Compound, Space group, System, Functional, Remark, Result
Y2Cr2CSi2, C2/m, "Sb on the Si site, 1 in 8", DFT-PBEsol, -, N(E) within ~0.4 eV of EF 0.543 states/eV per atom
NbPd5, C2/m, "Pt substituting for Pd (site 2 of 3), 20% Pt", DFT-PBEsol, -, N(E) within ~0.4 eV of EF 0.798 states/eV per atom
TiNb2Sb, P42/mmc, "neutral Nb vacancy, 32-atom cell", HSE12, -, N(E) within ~0.4 eV of EF 0.654 states/eV per atom
Ca6YSe8, Fm-3m, "neutral interstitial H, 30-atom cell, from the pure elements", rev-vdW-DF2, doubtful: it includes the strain energy of another functional's geometry, E_f -0.2 eV